Computed values

Within DFT-LDA, Mg3Sb2O8 (space group R-3m) is found to have a calculated band-gap energy of 1.39 eV.